formula  case  method  remark  C 1s XPS chemical shift vs. C bonded to 3 H and one N in gaseous tetrakis(dimethylamido)hafnium [eV]  ΔBE_initial(C 1s) relative to C bound to 3 H and N in gas-phase TDMAHf [eV]  screening component of ΔE_B(C 1s) vs. C bound to 3 H and N in TDMAH vapor [eV]
hydroxylated (1̄11) face of monoclinic-phase HfO₂ bearing 2.3 terminal and 2.3 bridging OH groups per square nanometer  C atom (in C4H13HfN2O; bonded to 3 H and N; one of 4 alike) of the adsorbed product of the step O-Hf(NMe2)3* + H2O → O-Hf(NMe2)2(OH)* + HNMe2 (earlier: Hf(NMe2)4 binds at O-H and loses NMe2 as HNMe2), θ = 0.76 nm⁻²  r2SCAN ΔSCF on r2SCAN+rVV10 geometries  not checked against measurements; the product may have lower forms  -0.70  0.52  -1.22